Simulation summary

At the rev-vdW-DF2 level, solid Mn(C5H5)(C3H2F2)(CO)2 (C3H2F2 has SMILES C=C=C(F)F) (crystalline molecular solid, P-1 symmetry, primitive-cell Z = 2) (remark: this method missed its lab check on differences between like compounds; melting and decomposition are ignored; this method overstates metal-organics' vapor pressures, on average over tenfold; this functional's sublimation energies depend on the pseudopotentials) shows a log10 of the vapor pressure in Pa (0 °C) of -0.9, a log10 of the vapor pressure in Pa (25 °C) of 0.5, a log10 of the vapor pressure in Pa (50 °C) of 1.7, a log10 of the vapor pressure in Pa (100 °C) of 3.6 and a sublimation temperature at a vapor pressure of 1 Torr of 333 K.

At the PBE0-D4//rev-vdW-DF2 level, solid In2(C4H7O3)2(Me)4 (C4H7O3 has SMILES COC(=O)C(C)[O-]) (molecular crystal, space group P21) (remark: the same calculation in rev-vdW-DF2 missed its lab check on differences between like compounds; melting and decomposition are ignored; this method overstates metal-organics' vapor pressures, on average over tenfold) shows a log10 of the vapor pressure in Pa (25 °C) of -0.6, a log10 of the vapor pressure in Pa (50 °C) of 1.0, a log10 of the vapor pressure in Pa (100 °C) of 3.6, a log10 of the vapor pressure in Pa (150 °C) of 5.5 and a sublimation temperature at a vapor pressure of 1 Torr of 343 K.

At the r²SCAN-D4//rev-vdW-DF2 level, solid Ga2(C2H6NO)2(Et)4 (C2H6NO has SMILES NCC[O-]) (hypothetical molecular crystal isostructural with its aluminum counterpart, space group P21/c, 2 formula units per primitive cell) (remark: the same calculation in rev-vdW-DF2 missed its lab check on differences between like compounds; melting and decomposition are ignored; this method overstates metal-organics' vapor pressures, on average over tenfold; the molecule's bonding changes as it leaves the crystal) shows a log10 of the vapor pressure in Pa (25 °C) of -2.4, a log10 of the vapor pressure in Pa (50 °C) of -0.8, a log10 of the vapor pressure in Pa (100 °C) of 1.8, a log10 of the vapor pressure in Pa (150 °C) of 3.7 and a sublimation temperature at a vapor pressure of 1 Torr of 382 K.

According to r²SCAN+rVV10//rev-vdW-DF2, solid Fe(C14H16) (C14H16 has SMILES CC(CCc1ccc[cH-]1)c1ccc[cH-]1) (crystalline molecular solid, P21/c symmetry, primitive-cell Z = 4) (remark: the same calculation in rev-vdW-DF2 missed its lab check on differences between like compounds; melting and decomposition are ignored) has a log10 of the vapor pressure in Pa (25 °C) of -1.7, a log10 of the vapor pressure in Pa (75 °C) of 0.9, a log10 of the vapor pressure in Pa (125 °C) of 2.7 and a sublimation temperature at a vapor pressure of 1 Torr of 381 K.